DFT-PBEsol gives CaPtSn2Si (I4mm) a density of 7.469 g/cm3, an average nearest-neighbor distance of 2.658 Å, an a-axis length of 4.566 Å, a c of 10.68 Å and an average nearest-neighbor distance at the 17-coordinate Ca site of 3.503 Å. DFT-r2SCAN predicts that LaIn2O4I (P4/mmm) has a density of 6.293 g/cm3, an average nearest-neighbor distance of 2.372 Å, an a-axis length of 3.992 Å, a c of 9.265 Å and an average nearest-neighbor distance at the 4-coordinate In site of 2.131 Å. DFT-r2SCAN gives TiZnNi6 (Cmmm) a density of 8.603 g/cm3, an average nearest-neighbor distance of 2.497 Å, an a-axis length of 5.088 Å, a length of lattice vector b of 6.957 Å, a c of 5.076 Å and an average nearest-neighbor distance at the 12-coordinate Zn site of 2.509 Å. DFT-HSE06 predicts that zinc-blende Si0.5Ge0.5 (under uniaxial strain of +2.4% in the [001] direction) has a density of 3.865 g/cm3, an average nearest-neighbor distance of 2.414 Å, a d_min(Ge–first shell) of 2.414 Å, a d_max from Ge to its first coordination shell of 2.414 Å and an average Poisson strain of -0.595 %.